NbW₃S₆Se₂ (space group Imm2), vanadium-for-W substitution (next to 6 S), 1 in every 6 substituted by rVV10 -> density of states within about 0.4 eV of the Fermi level 0.401 states/eV per atom
Mg₆Sn₅Bi (space group C2/m), Ge_Sn defect (site 3 of 3), 1 in every 10 substituted by hybrid DFT (HSE06) -> density of states within about 0.4 eV of the Fermi level 0.359 states/eV per atom
HfTiNi₂Cu₂Ga₂ (space group P4̄m2), Hf_Cu⁰ defect, 32 atoms/cell by mBEEF -> density of states within about 0.4 eV of the Fermi level 0.428 states/eV per atom
1T-SiTe₂ (space group P3̄m1), Al_Si defect, x_Al = 4.17% by MS0 -> density of states within about 0.4 eV of the Fermi level 0.423 states/eV per atom
Pt₇Cu₂ (space group P3̄1m) by DFT (r2SCAN) -> density of states within about 0.4 eV of the Fermi level 1.018 states/eV per atom
Ir₂₇AuRh₄ (space group Cmmm) by DFT (PBEsol) -> density of states within about 0.4 eV of the Fermi level 0.985 states/eV per atom
Ru₄Zn₂GaGe (space group P4/mmm), Ge_Ru⁰ defect, 32 atoms/cell by DFT (PBEsol) -> density of states within about 0.4 eV of the Fermi level 0.860 states/eV per atom
CoPtNi₂ (space group P4mm) by DFT (r2SCAN) -> density of states within about 0.4 eV of the Fermi level 1.055 states/eV per atom, spin polarisation near the Fermi level -68.03 %, largest spin moment on one atom 2.056 μB
Co₃Ga₂SnGe (space group C2/c) by DFT (PBEsol) (remark: doubtful: it relaxed to a cell whose proportions differ from the given one's by over 8%) -> density of states within about 0.4 eV of the Fermi level 0.602 states/eV per atom, spin polarisation near the Fermi level -2.45 %, largest spin moment on one atom 0.379 μB, energy of mixing from Co3Ga2Ge2 and Co3Ga2Sn2 in the Immm structure 19.46 meV/atom
Rh₂In₂Sn (space group P4/mbm), Ge_Sn defect, 1 in every 6 substituted by DFT (r2SCAN) -> density of states within about 0.4 eV of the Fermi level 0.426 states/eV per atom
Mo4CoGaSe5S3 (space group Cm) by DFT (PBEsol) -> density of states within about 0.4 eV of the Fermi level 0.497 states/eV per atom, spin polarisation near the Fermi level -23.92 %, largest spin moment on one atom 0.712 μB, energy of mixing from Mo4CoGaS8 and Mo4CoGaSe8 in the F-43m structure 40.25 meV/atom
Hf6ZrCN6 (space group R3m) by r2SCAN+SOC -> density of states within about 0.4 eV of the Fermi level 0.278 states/eV per atom
MgCu₆Al (space group P6̄m2), Va_Cu⁰ defect (site 2 of 2), 24 atoms/cell by DFT (r2SCAN) -> density of states within about 0.4 eV of the Fermi level 0.265 states/eV per atom
BaSc4Al5 (space group P4/mmm), Sn substituting for Al (site 3 of 3), 1 in 20 by DFT (r2SCAN) -> density of states within about 0.4 eV of the Fermi level 0.590 states/eV per atom
AgAu2I4 (space group C2) by OFR2 -> density of states within about 0.4 eV of the Fermi level 0.697 states/eV per atom
PdFe₅Pt (space group Cm) by SCAN+rVV10 -> density of states within about 0.4 eV of the Fermi level 0.621 states/eV per atom, spin polarisation near the Fermi level -59.24 %, largest spin moment on one atom 2.966 μB
TaW₃S₈ (space group Imm2), Va_W⁰ defect (site 2 of 2), 24 atoms/cell by HISS -> density of states within about 0.4 eV of the Fermi level 0.160 states/eV per atom
Nb2C (space group P-3m1) by rVV10 -> density of states within about 0.4 eV of the Fermi level 0.522 states/eV per atom
Ti₆Al₂PN (space group C2/m) by r2SCAN+D3(BJ) -> density of states within about 0.4 eV of the Fermi level 0.618 states/eV per atom
Mg₃Pd (space group P6₃cm) by optB88-vdW -> density of states within about 0.4 eV of the Fermi level 0.427 states/eV per atom
Cu3SbS4 (space group Pmn21) by vdW-DF2 -> density of states within about 0.4 eV of the Fermi level 0.279 states/eV per atom
SrRh₆As₄ (space group P6̄m2), Bi_As defect (9-fold site), 1 in every 12 substituted by hybrid DFT (HSE06) -> density of states within about 0.4 eV of the Fermi level 0.357 states/eV per atom
FeSi (space group Pm3̄m), Ga_Si defect, 1 in every 16 substituted by DFT (r2SCAN) -> density of states within about 0.4 eV of the Fermi level 0.155 states/eV per atom
In₅GaAs₂Sb₄ (space group Pm), Va_In⁰ defect (site 2 of 5), 24 atoms/cell by DFT (PBEsol) -> density of states within about 0.4 eV of the Fermi level 0.454 states/eV per atom
Ta₁₀Ga₆N (space group P3̄1m), Ge_Ga defect, 1 in every 12 substituted by hybrid DFT (HSE06) (remark: doubtful: the average over energy may be far from the value at the Fermi level itself, and can even change the other way) -> density of states within about 0.4 eV of the Fermi level 0.278 states/eV per atom
BaCa₃Co₂Na₂N₂ (space group Fmmm) by DFT (PBEsol) -> density of states within about 0.4 eV of the Fermi level 0.544 states/eV per atom, shear modulus (Hill average) 29.93 GPa, Young's modulus (Hill average) 76.00 GPa, highest zone-centre vibration of the computed cell 759.7 cm⁻¹, energy of mixing from Ba2CoNaN and Ca2CoNaN in the P4/mmm structure 32.53 meV/atom, Poisson's ratio (Hill average) 0.270
A15 Cr₃Pt by OFR2 -> density of states within about 0.4 eV of the Fermi level 1.387 states/eV per atom
Nb₆PtAl (space group Pm3̄), Sn_Al defect, 1 in every 4 substituted by DFT (r2SCAN) -> density of states within about 0.4 eV of the Fermi level 1.103 states/eV per atom
Fr2AgTlI6 (space group Fm-3m), Mg substituting for Tl, 1 in 4 by DFT (r2SCAN) (remark: doubtful) -> density of states within about 0.4 eV of the Fermi level 0.553 states/eV per atom
LaYBi (space group I4/mmm) by hybrid DFT (HSE06) -> density of states within about 0.4 eV of the Fermi level 0.799 states/eV per atom
1T-TiTe2 (space group P-3m1), Ge substituting for Ti, 5.56% Ge by rVV10 -> density of states within about 0.4 eV of the Fermi level 0.524 states/eV per atom
TiRhCoSn (space group F4̄3m), Ga_Sn defect, 1 in every 8 substituted by r2SCAN+rVV10 (remark: not the ground state) -> density of states within about 0.4 eV of the Fermi level 0.263 states/eV per atom, spin polarisation near the Fermi level 82.72 %, net spin moment of the cell 15 μB, largest spin moment on one atom 1.604 μB